Simulation summary

amorphous SiO2 with 4.1×10¹⁴ OH/cm², HfCl4 adsorbed on a full inhibitor layer of (3-aminopropyl)triethoxysilane (bound by APTES + H* → SiC7H18NO2* + C2H6O; 1.4 per nm²), less one molecule per cell,, in-plane cell area 1.45 nm² | r²SCAN+rVV10 (remark: not checked against measurements; one patch of a glass that a learned potential made; the slab has a lower form) | adsorption energy for molecular (undissociated) adsorption, negative if favorable -1.82 eV
indium gallium zinc oxide [P2/m], gallium vacancy, cation-ordered structure, total magnetic moment 1 μB for q = -2 and 0 μB for q = -3 | r²SCAN + one-dimensional multiphonon theory with HSE06 coupling (remark: one charge is never the lowest (negative U); the same atoms are lower as another defect; less sure for a partly filled level; other routes probably dominate; such values missed their lab check badly, and real capture can be far faster) | direct multiphonon electron capture cross-section at room temperature, charge state -2 1.7e-21 cm²